DFT results

SRO (10-11) (space group R-3c), terminated by half a layer of Ru over O by DFT (r2SCAN) -> surface energy 1.5 J/m2
Cu2O (space group Pn-3m), N on O's site by DFT (r2SCAN) -> transition level above valence band (0/-1) 0.25 eV
Sr2Pd2In (space group C2/c), (110) surface, ending in half a plane of Sr over Pd by DFT (r2SCAN) -> surface energy 0.7 J/m2
SbS2 (space group C2/m), (31-1) surface, ending in S over Sb by r²SCAN+rVV10 -> surface energy 0.3 J/m2
C8H14N2O9Sr (20-1) (space group C2/c), terminated by 2 H (out of H2O) over HO2 and, on the other side, terminated by O (out of H2O) over C, C, H2O, HO2, C, H, N, HO, C, SrC2H4O, C, HO, N, H, C, HO2, H2O, C, C, H2O and HO2 by r²SCAN+rVV10 -> mean surface energy 0.55 J/m², filled surface states above valence top 0.24 eV, empty surface states below conduction bottom 1.71 eV, mean tensile surface stress averaged over directions 0.3 N/m
β-silicon nitride, nitrogen vacancy neighboring titanium replacing silicon (VN–TiSi) by hybrid DFT (HSE06) (remark: another spin is within 0.1 eV) -> net spin moment (charge -3) 2 μB
WTaS4 (space group Pm) by r²SCAN+rVV10 -> layer strain when freed 0.0 %, layer spacing in the crystal 6.09 Å, shortest contact between layers 3.52 Å
ZrErSb (101) (space group I4/mmm), terminated by Er over Zr and, on the other side, terminated by Sb over Zr by DFT (r2SCAN) -> mean surface energy 1.41 J/m², mean tensile surface stress averaged over directions 1.5 N/m
AlSiSe3 (space group P-31m), nitrogen replacing selenium (NSe) by r²SCAN+rVV10 with HSE06 band edges -> zero phonon line (electron capture at charge 0) 1.73 eV, relaxation energy (electron capture at charge 0) 0.32 eV, mean phonon energy (electron capture at charge 0) 59 meV, lower bound on the Huang Rhys factor (electron capture at charge 0) 5.4, classical barrier to nonradiative capture (electron capture at charge 0) 1.57 eV, emission peak if radiative (electron capture at charge 0) 1.41 eV
NiLa2Ba2Te2O12 (10-17) (space group R-3), terminated by half a layer of O over O by r²SCAN+U -> outer atoms move out from slab middle (O) -0.18 Å
4H-silicon carbide (space group P63mc), carbon interstitial neighboring boron replacing silicon (C_i–B_Si) by hybrid DFT (HSE06) -> net spin moment (charge +1) 0 μB, net spin moment (charge 0) 1 μB, net spin moment (charge -1) 0 μB
Nb3Sb2Te5 (space group I-43m), oxygen replacing tellurium (OTe), site 12d at 0.25 0.5 0, in the growth that favours it most by r²SCAN with HSE06 band edges -> formation energy with Fermi level in mid gap 3.21 eV
Al20V2Y (111) (space group Fd-3m), terminated by Y over 3 Al by DFT (r2SCAN) -> work function 3.6 eV
galena (PbS) (space group Fm-3m), interstitial H, in the growth that favours it most by r²SCAN+rVV10 with HSE06 band edges -> formation energy with Fermi level in mid gap 1.57 eV
MoHfO4 (010) (space group C2/m), terminated by O over HfMoO2 by r²SCAN+U -> outer atoms move out from slab middle (O) 0.00 Å
gallium oxide (space group C2/m), migration of the Mg_Ga–V_Ga pair, β-phase, 4- charge state by hybrid DFT (HSE06) (remark: The guest and the vacancy have formal charges of one sign, so they may repel, and be kept together only by the definition) -> migration barrier (along [0 1 0]) 2.02 eV, top of the highest hop in which the guest moves 1.94 eV
strontium bismuth tantalate (space group Cmc21) by r²SCAN+rVV10 -> exfoliation energy 34.4 meV/Å², exfoliation energy 37 meV/atom, exfoliation energy without relaxing the layer 44.6 meV/Å², layer ionisation energy 5.06 eV
Zn4TeSe3 (space group R3m), tellurium vacancy (VTe), in the growth that favours it most by r²SCAN+rVV10 with HSE06 band edges -> formation energy with Fermi level at valence band top (charge +2) 1.02 eV, formation energy with Fermi level at valence band top (charge +1) 1.66 eV, formation energy with Fermi level at valence band top (charge 0) 1.22 eV, formation energy with Fermi level at valence band top (charge -1) 2.69 eV, formation energy with Fermi level at valence band top (charge -2) 3.84 eV
LaScF6 (space group Fm-3m), (110) surface, ending in 2 F over LaScF2 by DFT (r2SCAN) -> outer atoms move out from slab middle (F) -0.04 Å
germanium monosulfide (space group P21/m), lithium replacing germanium (LiGe) by r²SCAN+rVV10 with HSE06 band edges (remark: The perfect crystal gains by a distortion that a defect or a carrier set off in another calculation, so it is probably unstable at 0 K, and these numbers are for the undistorted form) -> transition level above valence band (0/-1) 0.01 eV, transition level below conduction band (0/-1) 0.46 eV
cristobalite-type BAsO4 (space group I-4), interstitial H by r²SCAN with HSE06 band edges -> transition level above valence band (+1/0) 4.30 eV, transition level below conduction band (+1/0) 2.56 eV, transition level above valence band (0/-1) 4.36 eV, transition level below conduction band (0/-1) 2.51 eV
AuNd2P2O (40-3) (space group C2/m), terminated by P over O by DFT (r2SCAN) -> surface energy 0.8 J/m2
antifluorite magnesium germanide (space group Fm-3m), lithium interstitial defect (Li_i) by r²SCAN with HSE06 band edges -> transition level above valence band (+1/0) 0.50 eV, transition level below conduction band (+1/0) 0.01 eV
KLi2As (space group Pmmn), K and Li on each other's sites, charge: 0 by DFT (r2SCAN) (remark: ends as another defect, in which an exchanged atom lies far from the site that it was given) -> energy to exchange two nearby atoms 1.27 eV
Sr2CaP2 (space group Ibam), O on P's site by r²SCAN+rVV10 with HSE06 band edges -> emission width at 300 K (hole capture at charge 0) 0.39 eV
ZrxTi1−xTe2 (x = 0.476) (space group P-3m1), disordered solid solution by r²SCAN+rVV10 -> volume 29 Å³/atom
barium metasilicate (space group P212121), silicon vacancy (VSi), in the growth that favours it most by r²SCAN with HSE06 band edges -> formation energy with Fermi level at valence band top (charge -4) 18.49 eV
full-Heusler Ga2RhLi (110), terminated by Ga2RhLi over Ga2RhLi by DFT (r2SCAN) -> work function 3.9 eV
SmMg2H7 (space group P41212), (100) surface, ending in H (out of MgH2) over MgH (out of MgH2), 2 H, H, H, Sm2Mg2H2, H, H, 2 H, MgH2, MgH2 and 2 H, from the bulk band edges by DFT (r2SCAN) (remark: 4f levels left out) -> electron affinity 2.6 eV
Zn2SnGeN4 (space group I-4), (001) surface, ending in Zn (out of ZnSn) over 2 N, from the bulk band edges by hybrid DFT (HSE06) -> ionization energy 5.2 eV
ScFe6Ge6 (space group P6/mmm), (0001) surface, ending in half a plane of Ge over Ge by DFT (r2SCAN) -> work function 5.1 eV
As2SO6 (space group P21212), tin replacing arsenic (SnAs) by hybrid DFT (HSE06) -> transition level above valence band (+1/0) 1.51 eV, transition level below conduction band (+1/0) 4.29 eV, transition level above valence band (0/-1) 1.85 eV, transition level below conduction band (0/-1) 3.94 eV